Calculated properties

| crystal | symmetry | system | theory | remark | result |
|---|---|---|---|---|---|
| AlCV2 | P63/mmc, hexagonal | Bi diffusion via vacancies, on Al's site, paired with a vacancy of Al | r²SCAN | not checked against measurements; activation energies built on it missed their lab check | barrier to migration parallel to the (001) plane 0.94 eV; highest saddle-point energy for solute jumps, relative to the most stable solute–vacancy pair 0.48 eV |
| diffusion of the pair of substitutional Cl and a vacancy on Ir sites along the Σ5 (310)[001] symmetric tilt grain boundary in CsCl-type IrAl | - | - | r²SCAN | not checked against measurements; a path might leave an antisite behind; a lower path may exist | migration energy along [1-30] 5.48 eV; lowest activation energy for migration along the boundary minus that in the bulk -1.84 eV; migration barrier in the easiest direction minus the bulk's, plus the segregation energy -3.39 eV |